We ran r2SCAN on unsaturated three-coordinated C with three C back-bonds close to the interface of SiO2 on diamond(111) (0.9 Å into the diamond from interface 1) (remark: one site in one model; one charge is only metastable; the same calculation in HSE06 failed its lab check on Si and SiC) and found that its transition level above valence band of diamond (+1/0) is -0.39 eV.